Calculations on LuBiSi₂O₇ (C2) with r²SCAN yield an E_f of -2.9 eV atom⁻¹.